Calculations on a complex of H at an interstitial site and a Zr-for-Al substitution in corundum (Al2O3) (charge +1, spin 1/2, about C1 symmetry, nucleus: Al with 6 O at 1.88 to 1.94 Å and 1 H at 1.95 Å, 1.95 Å from the atom with the most spin) with PBEsol on HSE06 geometries (remark: this charge is never the stable one) yield an aluminum-27 nuclear quadrupole coupling eQV_zz/h of 1.18 MHz and an integrated spin magnetization in the atom's Voronoi volume of -0.001 electrons.